Li4GeCO6 (C2), at 8 GPa | DFT-r2SCAN | direction-averaged hole mass mh (harmonic mean): 1.758 m_0
CdI2-type MgI2, +2.4% biaxial strain in the (0001) plane | DFT (LDA) | direction-averaged hole mass mh (harmonic mean): 0.573 m_0
Li2BiNbO6 (R3), +1.5% uniaxial strain along [0001] | GLLB-SC (remark: doubtful) | direction-averaged hole mass mh (harmonic mean): 2.708 m_0
Sb2Te3 (Pnma) | PBE+D3(BJ) | direction-averaged hole mass mh (harmonic mean): 1.282 m_0 [expt.: Sb2Te3 (trigonal, R-3m): hole mass = 0.34 m_e (density-of-states)]
BaTaSbO6 (F-43m), on the lattice of SrTaSbO6 | LAK (remark: doubtful) | direction-averaged hole mass mh (harmonic mean): 1.465 m_0
Tl3AsO3 (R3m) | DFT-PBE (remark: doubtful) | direction-averaged hole mass mh (harmonic mean): 1.047 m_0
inverse spinel MgGa2O4 (Imma), -1.6% uniaxial strain along [010] | DFT-PBE (remark: doubtful) | direction-averaged hole mass mh (harmonic mean): 0.868 m_0
Zn2STe (P-4m2), -0.75% biaxial strain in the (110) plane | rev-vdW-DF2 | direction-averaged hole mass mh (harmonic mean): 0.204 m_0 | total energy per atom referenced to zero strain: 1.044 meV per atom | average in-plane stress (σxx + σyy)/2 (tensile > 0): -0.526 GPa
half-Heusler HfPtGe (F-43m) | DFT-PBE | direction-averaged hole mass mh (harmonic mean): 0.299 m_0 | G_VRH: 61.01 GPa | Hill-averaged Young's modulus: 161.3 GPa | C11: 208.4 GPa | C12: 122.5 GPa
SnSi2O6 (C2), at 9 GPa | DFT-r2SCAN | direction-averaged hole mass mh (harmonic mean): 2.563 m_0
ZrSiC2 (P3m1), -1.6% biaxial strain in the (0001) plane | DFT (LDA) | direction-averaged hole mass mh (harmonic mean): 1.004 m_0
Hf5SiN8 (R-3m) | DFT-r2SCAN (remark: doubtful) | direction-averaged hole mass mh (harmonic mean): 0.629 m_0
ordered Ba0.5Ca0.5TiO3 (P4/mmm) | DFT-PBE (remark: doubtful) | direction-averaged hole mass mh (harmonic mean): 1.152 m_0
LiAuTa2O6 (R3) | DFT-PBE (remark: doubtful) | direction-averaged hole mass mh (harmonic mean): 1.464 m_0
ordered Zr0.25Ti0.75O2 (C222), +1.6% biaxial strain in the (010) plane | GFN1-xTB (tight binding) (remark: doubtful) | direction-averaged hole mass mh (harmonic mean): 2.902 m_0
BaGe2O5 (P-1) | DFT-r2SCAN | direction-averaged hole mass mh (harmonic mean): 2.572 m_0
orthorhombic CaTiO3 (Pnma), +2% biaxial strain in the (001) plane, other dimensions held | DFT-r2SCAN (remark: doubtful) | direction-averaged hole mass mh (harmonic mean): 3.054 m_0
ordered InGa0.5Al0.5O3 (P-6m2), at 8 GPa | DFT (LDA) (remark: doubtful) | direction-averaged hole mass mh (harmonic mean): 1.816 m_0
ordered Ba0.5Ca0.5ZrO3 (I-42m) | DFT-PBEsol | direction-averaged hole mass mh (harmonic mean): 1.276 m_0
Pb2TiSnO6 (P4mm) | DFT (LDA) | direction-averaged hole mass mh (harmonic mean): 0.659 m_0
GaAl2As2P (Cm) | DFT-PBE | direction-averaged hole mass mh (harmonic mean): 0.218 m_0
GeSi2N4 (Pm), +1% biaxial strain in the (001) plane | DFT-PBE | direction-averaged hole mass mh (harmonic mean): 1.173 m_0 | average in-plane stress (σxx + σyy)/2 (tensile > 0): 4.029 GPa
ordered Hg0.25Mg0.75S0.75Se0.25 (P3m1) | PBEsol+SOC | direction-averaged hole mass mh (harmonic mean): 0.706 m_0
ordered Na0.5Li0.5InSe2 (C222_1) | DFT-r2SCAN | direction-averaged hole mass mh (harmonic mean): 0.688 m_0
OsSbS (P21/c) | DFT-PBEsol | direction-averaged hole mass mh (harmonic mean): 0.538 m_0
CdF2 (P3121) | DFT-PBEsol | direction-averaged hole mass mh (harmonic mean): 1.695 m_0
Lu2Si2O7 (C2/m), +2% biaxial strain in the (010) plane | DFT-PBEsol | direction-averaged hole mass mh (harmonic mean): 2.132 m_0 | total energy per atom referenced to zero strain: 7.674 meV per atom | average in-plane stress (σxx + σyy)/2 (tensile > 0): 5.111 GPa
CdAgPO4 (Cmcm), -1% biaxial strain in the (001) plane | DFT-PBE (remark: doubtful) | direction-averaged hole mass mh (harmonic mean): 1.601 m_0
ordered SrHf0.5Ti0.5O3 (Amm2) | LDA+U (remark: doubtful) | direction-averaged hole mass mh (harmonic mean): 1.361 m_0
K2LiVS4 (Fddd), +2% biaxial strain in the (001) plane, other dimensions held | DFT-PBEsol | direction-averaged hole mass mh (harmonic mean): 1.776 m_0 | total energy per atom referenced to zero strain: 1.836 meV per atom | average in-plane stress (σxx + σyy)/2 (tensile > 0): 0.798 GPa
ordered MgSn0.5Si0.5N2 (I-4), -3% biaxial strain in the (001) plane | DFT-PBEsol | direction-averaged hole mass mh (harmonic mean): 1.311 m_0 | total energy per atom referenced to zero strain: 11.35 meV per atom | average in-plane stress (σxx + σyy)/2 (tensile > 0): -5.133 GPa
ordered MoS1.5Se0.5, two-dimensional structure, +1% biaxial strain in its plane | DFT-PBE | direction-averaged hole mass mh (harmonic mean): 2.699 m_0 | total energy per atom referenced to zero strain: 2.514 meV per atom | average in-plane stress (tensile positive): 1.493 N/m